{"formula": "Hf₂CrIn(110) surface", "sg": "No. 123", "case": "t_film = 9.2 Å", "xc": "DFT-PBEsol", "remark": "doubtful: the cells may be in different spin or electronic states, so their differences needn't come from the stated change", "smallest interatomic separation [Å]": 2.550}